Calculated properties

Compound	Symmetry	Functional	Remark	Result
CoS2	C2/m	DFT-r2SCAN	-	avg. Bader vol. (Co) 9.2 Å^3; avg. Bader vol. (S) 16.8 Å^3
Gd2Sc2BI5	C2/m	r²SCAN+rVV10	-	Gd 5d PDOS per atom integrated over occupied states 2.1; normalized first moment of the occupied Gd 5d projected density of states about the VBM -2.81 eV; Gd 4f PDOS per atom integrated over occupied states 7.0; normalized first moment of the occupied Gd 4f projected density of states about the VBM -5.48 eV; Sc 3d PDOS per atom integrated over occupied states 1.8; normalized first moment of the occupied Sc 3d projected density of states about the VBM -2.39 eV
Hf12Al3Sn	P4/mmm	DFT-r2SCAN	-	main component Vzz of the EFG tensor at Sn -0.32 ×10²¹ V/m²; (Vxx − Vyy)/Vzz at the Sn site 0.00
CsNaMnCl₆	P312	r²SCAN+U+rVV10 shifted to the HSE06 gap	-	refractive index n (λ → ∞) 1.80; electronic dielectric constant 3.23; n at 589 nm 1.94; Δn (long-wavelength limit) 0.002; optical anisotropy Δn (589 nm) 0.003; threshold energy for direct absorption of 1 per micrometer 2.50 eV
Cu₂BeSnS₄	I4̄2m	DFT-r2SCAN	-	electron effective mass for density of states calculations 0.20 m0; 300 K effective density of conduction-band states NC 2.2e+18 per cm³; energy distance from the lowest conduction band to the next 1.41 eV; mh* 0.75 m0; hole density-of-states effective mass 1.5 m0; Nv at 300 K 4.7e+19 per cm³
PdPt3Zn4	I4/mmm	DFT-r2SCAN	metallic, and in good metals electrons carry most of the heat	K/G 2.67; vl 4.48 km/s; sound velocity vT (shear mode) 2.24 km/s; Debye sound velocity vD 2.51 km/s; T_Debye 309 K; κph,min 0.85 W/m-K
K₂CaHgCl₆	R3	r²SCAN+rVV10 shifted to the HSE06 gap	-	threshold energy for direct absorption of 1 per micrometer 4.47 eV; calculated optical absorption onset relative to Eg 0.27 eV; threshold energy for direct absorption of 10 per micrometer 4.95 eV; direct-transition absorption coefficient α(589 nm) 0.00 per μm; theoretical maximum power conversion efficiency of a 0.5 μm thick solar cell from direct absorption 0.0 %
RbMgFe₂Br₈	P1	r²SCAN+U+rVV10	-	spin splitting between the valence band edges 0.60 eV; conduction band edge splitting ΔEc between spin channels 2.05 eV